{"compound": "graphite (C)", "space_group": "P63/mmc", "system": "B substituting for C (site 1 of 2), under +3% of biaxial strain in the (0001) plane, 1 in 48", "method": "r2SCAN+rVV10", "substitution energy E_sub [eV]": 0.32}
{"compound": "W₂TiCN₂", "space_group": "P6̄m2", "system": "Bi at the W position, 1/8 substitution", "method": "PET-OMat-S (machine-learned potential)", "substitution energy E_sub [eV]": 7.61}